{"formula": "gaseous SeBr3⁺", "case": "singlet, cation of: selenium tribromide", "xc": "ωB97X-D3(BJ)", "zero point energy (ZPE) [eV]": 0.084}
{"formula": "Al dopant on the Hf site at the 180° (100) domain wall in orthorhombic Pca2_1 HfO2", "case": "same tetragonal distortion in both domains, no polar-layer offset, q = -1, defect at nonpolar parent coordinates (0.5, 0, 0.5), 51 Å² of DW per defect, DW motion without O leaving its cation tetrahedron", "xc": "HSE06 on r²SCAN+rVV10 geometries", "remark": "not checked against measurements; the wall slides freely from some places; the fixed cell favours places midway through a step; depends on the cell's width; uncorrected for its images' field, which can attract the wall", "overall migration barrier of the domain wall past the defect in the easier direction [eV]": 0.789, "overall DW propagation barrier across the defect site (harder direction) [eV]": 0.792}
{"formula": "polar Pca2₁ phase of ZrO2 with 12.5 cat.% Ga and 12.5 cat.% Ta", "case": "at zero stress, single quasirandom Zr24Ga4Ta4O64 supercell without domain walls, tensor axes: 1 long axis, 3 along P (P = 0 in fluorite)", "xc": "r²SCAN+rVV10", "remark": "linear only in small strains; functionals disagree widely", "frozen-ion piezoelectric stress coefficient e33 [C m⁻²]": 0.58, "internal-strain contribution to the piezoelectric constant e33 [C m⁻²]": -4.50}
{"formula": "polar Pca2₁ phase of HfO2 with 6.25 cat.% La and 6.25 cat.% Nb", "case": "at zero stress, single quasirandom Hf28La2Nb2O64 supercell without domain walls, tensor axes: 1 long axis, 3 along P (P = 0 in fluorite)", "xc": "DFT (LDA)", "remark": "not checked against measurements", "piezoelectric coefficient e33 [C m⁻²]": -1.67, "piezoelectric coefficient e31 [C m⁻²]": -1.48, "piezoelectric coefficient e32 [C m⁻²]": -1.37, "piezoelectric coefficient e15 [C m⁻²]": -0.18, "piezoelectric coefficient e24 [C m⁻²]": 0.77}
{"formula": "TiI4/AlH(CH3)2 thermal ALD of Al3Ti (TiI4 dosed first) on Al-terminated Al3Ti(110)", "case": "doses: 10 Pa for 2 s then 100 Pa for 10 s, with 5 s purges", "xc": "a mean-field microkinetic model on RPBE//rev-vdW-DF2 (worse than guessing on published processes)", "remark": "this model missed its lab check; saturation is unsure, as dense layers rebuild the surface; the cycles deposit an excess of the co-reactant's metal, off the film's composition; the amount may depend on the film's assumed reach; the co-reactant alone keeps depositing its own metal", "net per-cycle Al growth at 200 °C [atoms/nm²]": 11000, "net per-cycle Ti growth at 200 °C [atoms/nm²]": 5.4}
{"formula": "amorphous Al2O3 with 7.2 OH per nm²", "case": "MoCl5 adsorbed on a full inhibitor layer of dichlorodimethylsilane (bound by SiMe2Cl2 + H* → SiC2H6Cl* + HCl; 3.6 per nm²), 1.11 nm² cell", "xc": "r²SCAN+rVV10", "remark": "not checked against measurements; one patch of a glass that a learned potential made; the slab has a lower form", "adsorption energy for molecular (undissociated) adsorption, negative if favourable [eV]": -0.51}
{"formula": "pair of neutral S and Xe atoms in vacuum", "case": "ΔE = E_pair − ΣE_atom, lowest electronic state identified", "xc": "scalar-relativistic r²SCAN", "remark": "not checked against measurements", "E_int at R = 0.25 Å [eV]": 9001.3, "E_int at R = 0.3 Å [eV]": 6001.2, "E_int at R = 0.35 Å [eV]": 4066.5, "E_int at R = 0.4 Å [eV]": 2853.5, "E_int at R = 0.45 Å [eV]": 2075.7, "E_int at R = 0.5 Å [eV]": 1559.7}
{"formula": "[GaF(H2O)5]²⁺ complex in water", "case": "octahedral coordination, spin singlet", "xc": "B3LYP-D4/C-PCM with no outer waters", "internuclear distance of the Ga–F bond [Å]": 1.827, "shortest Ga–O(water) distance [Å]": 2.013, "greatest gallium–oxygen bond length to an aqua ligand [Å]": 2.027}